Computed values

At the BLYP level, a (11-20)-oriented film of Ni2CuIn2 (thickness: approx. 8 Å, indexing: ordered cell) shows a DOS near EF (about ±0.2 eV) of 0.617 states/eV per atom. At the HSEsol+SOC level, the (010) surface plane of BaCu2Si [#59] (13.1 Å thick) shows a DOS near EF (about ±0.2 eV) of 0.249 states/eV per atom.